Calculated properties

ordered Si0.25Ge0.75 in P-4m2, -3% biaxial strain in the (001) plane, other dimensions held by revPBE (remark: doubtful: it includes the strain energy of another functional's geometry) -> energy relative to the unstrained cell 58.84 meV/atom
HfZrTi2O8 in Cmm2, +1% uniaxial strain along [100] by GGA-PBEsol (remark: doubtful: the result may have an error that comes from the set-up or the analysis) -> electron effective mass 1.86 m_e
Ga2AlSbAs2 in Cm by r²SCAN -> hole mass (harmonic mean over directions) 0.148 m_e
PtNiCu6 in P4/mmm, +3% biaxial strain in the (001) plane by GGA-PBE -> volume 12 Å³/atom
InGa3Al2N6 in P3m1 by PBE+D3 (remark: doubtful: it includes the strain energy of another functional's geometry) -> formation energy -0.7 eV/atom
Fe2TiO5 in Cmc21, +3% uniaxial strain along [100] by PET-OMat-S (machine-learned potential) -> energy relative to the unstrained cell 5.025 meV/atom, uniaxial stress, positive in tension 4.636 GPa
ordered HfSn0.5Si0.25Ge0.25O4 in P-4m2, -3% uniaxial strain along [100], other dimensions held by GGA-PBEsol (remark: doubtful: the cells may differ in a second way, such as a distortion that only some of them made, so their differences needn't come from the stated change) -> mean distance to the nearest neighbour 1.845 Å, shortest distance from Si to its first shell of neighbours 1.613 Å, longest distance from Si to its first shell of neighbours 1.660 Å
ordered Mg0.5Cd0.5F2 in Cmmm, -0.5% biaxial strain in the (001) plane by GGA-PBE -> energy relative to the unstrained cell 0.281 meV/atom, mean in-plane stress, positive in tension -0.645 GPa
NdMn6Ge6 in P6/mmm by GGA-PBE -> volume 15 Å³/atom
ordered Sn0.25Si0.75O2 in C2/m by r²SCAN -> hole mass (harmonic mean over directions) 1.331 m_e
YSc2InN4 in I-4m2, -1.2% biaxial strain in the (110) plane by PET-OMat-S (machine-learned potential) -> volume 13 Å³/atom
ordered Ga0.5In0.5As0.5Sb0.5 in C2/m, at 6 GPa by GGA-PBEsol -> longest distance from Ga to its first shell of neighbours 3.008 Å, change in volume -7.410 %